Computed values

InGaZnO4 (indium gallium zinc oxide) (space group P2/m, monoclinic), Al-F pair (Al_Zn–F_i), ordered cations, ground-state configuration in each charge state | r2SCAN (remark: not checked against measurements) | relaxation volume of the defect with charge 0 4.7 Å3 | rate of change of formation energy with (001) in-plane biaxial tensile strain at charge 0 -214 meV/% | slope of defect formation energy vs. axial tensile strain, uniaxial stress in the [100] direction, q = 0 -61 meV/%
amorphous SiO2 film surface with an areal OH density of 4.1/nm², reaction [C4H9O3P]H* + Hf(NMe2)4 → [C4H9O3P]Hf(NMe2)3* + HNMe2 (Hf(NMe2)4 = tetrakis(dimethylamido)hafnium) at a full inhibitor layer of butylphosphonic acid (bound by BuPO3H2 + OH* → PC4H10O3* + H2O; 3.4 per nm²), A = 1.45 nm², P = 10 Pa | transition-state theory on optB88-vdW//r2SCAN+rVV10 (remark: not checked against measurements; a chelated product may be lower; from a constrained structure, not a true saddle; one patch of a glass that a learned potential made; the slab has a lower form; the top may be a constrained point on the way into the layer; with estimated vibrations) | log10(k_rev/s⁻¹) at 250 °C -5.7
amorphous Ga-Zn-O with Ga:Zn = 1:5, O atom (bonded to 1 Ga and 3 Zn at 1.93 to 2.17 Å), no defects, quench #1 | LAK on r2SCAN geometries (remark: such values missed their lab check; a learned potential made the glass) | C_Q(¹⁷O) 2.86 MHz
Cs (space group Im-3m), r2SCAN structure | r2SCAN + spin-orbit coupling | ballistic-limit conductance per cross-sectional area, current crossing the (001) plane 0.242 ×10¹⁵ S/m² | ballistic-limit conductance per cross-sectional area, current crossing the (110) plane 0.236 ×10¹⁵ S/m² | ballistic-limit conductance per cross-sectional area, current crossing the (111) plane 0.242 ×10¹⁵ S/m²